Computed values

[ωB97M-V without VV10//ωB97X-D3(BJ)] gaseous IrCp(CO)(OH2), name: aqua(carbonyl)(cyclopentadienyl)iridium: μ_tot = 3.16 D
[r²SCAN+rVV10] B1-phase GaN with Mg occupying 25% and Hf occupying 25% of cation sites, stress-free, one quasi-random Ga24Mg12Hf12N48 cell: average effective coordination number of Ga = 5.8, average bond length of Ga = 2.135 Å, average effective coordination number of Hf = 5.9, average bond length of Hf = 2.175 Å, average effective coordination number of Mg = 5.9, average bond length of Mg = 2.212 Å
[r²SCAN on r²SCAN+rVV10 geometries] bare anatase-phase TiO2 (101) substrate, surface Ti atom (bonded to 4 O, and to 2 F of the adsorbate; 0.6 Å below the adsorbate-free surface's top heavy atom) beside reacted F2 (split into 2 × F (on Ti)), coverage 0.86 per nm² (remark: other products may be lower; less sure, as electrons probably drifted into a level that the hole pulls down): Bader atomic charge q(Ti) in the core-hole final state, hole charge counted = 2.18 e
[r²SCAN] wurtzite AlN:Mg,Hf (12.5 cation% Mg, 12.5 cation% Hf, substituted only in every second basal plane), stress-free, Al36Mg6Hf6N48 cell (remark: not checked against measurements): lattice parameter a = 3.198 Å, c-axis length = 5.067 Å
[LAK on r²SCAN geometries] a-InGaZnO4 at a low density of 5.53 g/cm³, O atom (bonded to 2 In and 2 Zn at 2.00 to 2.35 Å), defect-free, quenched sample 1 (remark: such values missed their lab check; a learned potential made the glass; the sign means little, as η is near 1): C_Q (e²qQ/h) of ¹⁷O = -2.00 MHz
[r²SCAN] S at the Σ13 (431)[-111] symmetric tilt grain boundary in fcc Cu, one solute atom per 0.98 nm² (remark: this method missed its lab check): E_seg at the most favorable segregation site, relative to a substitutional site in bulk Cu (negative if bound) = -1.09 eV
[r²SCAN-D4//PBE0-D3(BJ)] gas-phase reaction [CdF2]2 → 2 CdF2 (remark: not checked against measurements): ΔH_diss(298 K) = 136.6 kJ/mol
[CCSD(T)//ωB97X-D3(BJ)] gas-phase dissociative ionization e⁻ + WO2(OMe) → WO2 + OCH3⁺ (rearranged) + 2 e⁻ (remark: not checked against measurements): minimum energy thermochemically required for the reaction at 0 K = 11.99 eV
[transition-state theory on optB88-vdW//r²SCAN+rVV10] bare (111) face of platinum, MoOF4 adsorbed, 1.07 nm² cell (remark: not checked against measurements; its electronic state is in doubt): activation energy for molecular desorption from the Arrhenius equation at 250 °C = 0.42 eV, log10 of the rate coefficient for molecular desorption in s⁻¹ at 150 °C = 10.9, log10 of the rate coefficient for molecular desorption in s⁻¹ at 250 °C = 11.9, log10 of the rate coefficient for molecular desorption in s⁻¹ at 350 °C = 12.5, log10 of the rate coefficient for molecular desorption in s⁻¹ at 450 °C = 12.9
[GGA-PBEsol] HfO2 [No. 14], baddeleyite structure, axes a < b < c, β = 100°, in uniaxial strain normal to (010), lateral lattice held: σ_true at 12% tensile strain = 20.3 GPa
[r²SCAN + transition-state theory] H_i defect in amorphous In-Ga-Zn oxide, cation ratio In:Ga:Zn = 10:1:1, 177-atom sample no. 2 (remark: a learned potential made the glass; the activation energy is too high, to judge by measurements): E_a of defect diffusion in charge state +1, 100–400 °C = 1.43 eV, base-10 logarithm of the diffusivity prefactor D_0 in cm²/s in the +1 charge state, 100–400 °C = -0.5
[r²SCAN+rVV10 with PBEsol's Born charges and ε∞] Al-substituted rutile TiO2 (8-f.u. supercell, 2 Al_Ti, 1 oxygen vacancy), lowest arrangement found, (110) film strained 50% of the way to the lattice of SnO2, space group P1, the ideal rutile cell's axes a ≤ b, single domain at 0 K and fixed strain (remark: this method missed its lab check; functionals disagree on whether it's polar; the cell is polar, so this may be a frozen ferroelectric's response; undoped rutile TiO2 comes out much too soft): smallest principal component of the static permittivity tensor = 49.2, intermediate principal static relative permittivity = 73.4, static dielectric constant κ along the highest-permittivity principal axis = 130
[ωB97M-V//ωB97X-D3(BJ)] SiF3⁻ + NCO dissociation channel of gas-phase SiF3(NCO)⁻ (remark: not checked against measurements): dissociation energy at 0 K = 3.23 eV
[harmonic transition-state theory on r²SCAN+rVV10//rev-vdW-DF2] surface dissociation step CH3CH(CH3)N* + * → CH3C(CH3)N* + H* on Ni/Si-terminated NiSi(111) (remark: the same calculation in rev-vdW-DF2 missed its lab check on barriers): log10(k_f/s⁻¹) at 200 °C = 9.3, log10(k_f/s⁻¹) at 300 °C = 9.9, log10(k_f/s⁻¹) at 400 °C = 10.4, log10 of the reverse reaction rate per site in s⁻¹ at unit coverages and 300 °C = 7.9
[PBEsol on rescaled r²SCAN geometries] NiAl [No. 221], P_i defect, under 1 bar of P2, if no compound forms (remark: not checked against measurements): log₁₀ c_eq (dissolved P atoms per host atom, T = 100 °C) = -41.0, log₁₀ c_eq (dissolved P atoms per host atom, T = 400 °C) = -24.4, log₁₀ c_eq (dissolved P atoms per host atom, T = 800 °C) = -16.7
[ωB97X-D3(BJ)] the transition state of the gas-phase protolysis BCl3 + HCOOH → BCl2OCHO + HCl, singlet path: magnitude of ν_imag = 353 cm-1, Hirshfeld charge of the first reactant fragment = -0.10 e
[optB88-vdW//rev-vdW-DF2] the reaction CH3CH* → CH2CH* + H* on Mo(110) (remark: not checked against measurements): surface reaction energy ΔE, each adsorbate in its own cell = -0.63 eV
[RPBE+D4] Co-doped Cu(111)/bilayer graphene coincidence interface, one solute atom per 0.66 nm², matched at 12:13 surface cells, rotated by 16.1°, graphene strained by -1.5% and -1.5% (remark: the same calculation in r2SCAN missed its lab check; an idealized interface, with no sites tried inside the graphene): change in Griffith work of interfacial separation per solute atom (Rice-Wang, negative if embrittling), solute on the copper fracture surface = 0.01 eV
[LDA on r²SCAN+rVV10 geometries] ferroelectric o-phase (Pca21) Hf0.5Zr0.5O2 (001) layer between two grounded Al (111) contacts, 8 cation planes thick, ordered alloy, fcc Al strained to fit the film, abrupt single-domain model, polarization counted from cubic fluorite (remark: the same calculation in HSE06 missed its lab check; the electrode is strained by up to 6.9%): Schottky barrier for electrons Φ_Bn (P away from the contact) = 1.17 eV, electron barrier Φ_e at the interface with positive bound polarization charge = 1.21 eV, p-type Schottky barrier with polarisation pointing away from the interface = 2.80 eV, hole SBH at the interface on the head side of the polarization vector = 2.76 eV
[harmonic transition-state theory on r²SCAN+rVV10//rev-vdW-DF2] the reaction CHCHCHCHCH* → CHCHCCHCH* + H* on Ni(111) (remark: the same calculation in rev-vdW-DF2 missed its lab check on barriers): log10(k_f/s⁻¹) at 200 °C = 11.8, log10(k_f/s⁻¹) at 300 °C = 12.1, log10(k_f/s⁻¹) at 400 °C = 12.2, log10 of the reverse reaction rate per site in s⁻¹ at unit coverages and 300 °C = 8.7
[r²SCAN] amorphous oxide with a metal composition of In:Ga:Zn = 2:1:1, O atom (of a hydroxyl; neighbours Ga at 1.87 Å (which has 4 O), Ga at 1.94 Å (6 O); H at 1.007 Å; 1.01 Å from the defect) at interstitial H (charge +1; as a hydroxyl; nearest metals Ga at 2.3 Å, In at 2.4 Å, Ga at 2.5 Å, Ga at 2.8 Å and In at 3.0 Å) (remark: not checked against measurements; a learned potential made the glass; without the cell's charged background, about 0.2 eV higher per unit of positive charge; with the core hole its sign may differ): initial-state O 1s core-level binding energy shift relative to the O average in the defect-free film = 0.71 eV, initial-state oxygen 1s core-electron binding energy minus that of the same atom without the defect = 1.16 eV
[CCSD(T)//ωB97X-D3(BJ)] gaseous PtH, name: platinum monohydride (remark: not checked against measurements): vertical ionization potential = 9.31 eV
[ωB97M(2)//PBE0-D3(BJ)] gas-phase reaction Ta(nPr)Cl4 → TaHCl4 + propene (remark: not checked against measurements): heat of reaction at 298 K (ΔH, negative if exothermic) = 117.0 kJ/mol
[transition-state theory on rev-vdW-DF2//r²SCAN+rVV10] amorphous Al2O3 with 7.2 OH/nm², reaction C2F3O2* + H2 → CF3COOH + H* at a full inhibitor layer of CF3COOH (bound by CF3COOH + OH* → C2O2F3* + H2O; 3.6 per nm²), 1.11 nm² cell, gas at 10 Pa (remark: r2SCAN+rVV10 missed its lab check on layers' densities and losses; one patch of a glass that a learned potential made; the slab has a lower form): Arrhenius E_a of the reaction from the adsorbed state at 250 °C = 1.95 eV, common logarithm of the forward reaction rate coefficient (per second, from the adsorbed state) at 250 °C = -7.5, log10 k_r (reverse reaction, k_r in s⁻¹) at 250 °C = 6.6, Arrhenius activation energy for desorption of the gaseous product at 250 °C = 0.71 eV, decadic logarithm of the rate constant for release of the gaseous product from the surface in s⁻¹ at 250 °C = 10.3, log10 of the reaction probability at 250 °C = -20.9